| Crystal | Symmetry | Functional | Remark | Result |
|---|---|---|---|---|
| InMnBr3 | R3m | LAK | not the ground state | electron effective mass 0.66 m_e |
| ZrTiSe2Te2 | P2/m | PBE+D3(BJ) | - | lattice constant a 6.265 Å; lattice constant b 3.676 Å; lattice constant c 6.413 Å; density 6.214 g/cm³; mean distance to the nearest neighbour 2.659 Å; β of the conventional cell 92.23 ° |
| LaRh2InSn | I4mm | DFT-PBEsol | - | formation energy -0.58 eV/atom |
| Th2AlAu3 | P-6m2 | DFT-PBEsol | - | density of states within about 0.2 eV of the Fermi level 0.824 states/eV per atom |